DFT results

CuPt3O8 (space group R-3m) by r2SCAN+rVV10 => single-crystal elastic constant C11 320 GPa, single-crystal elastic constant C12 105 GPa, single-crystal elastic constant C13 34.0 GPa, single-crystal elastic constant C33 57.8 GPa, single-crystal elastic constant C44 15.5 GPa, single-crystal elastic constant C14 4.2 GPa
LaUPu2O8 (space group Pmmm) by r2SCAN+U => absolute local spin moment on U including SOC 0.80 μB, absolute local spin moment on Pu including SOC 3.45 μB